DFT results

formula, symmetry, case, functional, result
FeTlO₂, "P4₂/mnm, No. 136", -, r2SCAN+U, volumetric mass density 5.61 g/cc; E_compound − E_competing phases 96 meV/atom
FeNi3Al2, P-3m1, -, r²SCAN, calculated band gap 0.00 eV
NbCoB, P-62m, -, the RPA on formation and cohesion (on r2SCAN's orbitals), RPA atomization energy per atom 6.13 eV/atom
ZnCu₃Te₄, "Cm, No. 8", (010) surface, r2SCAN+rVV10, surface energy per unit area 0.50 J m-2